First-principles data

GGA-PBEsol predicts that Ni₂SrF₆(112̄0) surface in P3̄1m, #162 (10.4 Å thick) has a net spin moment of 0.44 Bohr magnetons per atom. HSE gives Pt₃Mg₅(1 0 1) surface in I4/mcm, #140 (11.7 Å thick) (remark: doubtful: it includes the strain energy of another functional's geometry) an E_surf of 1.07 J m⁻².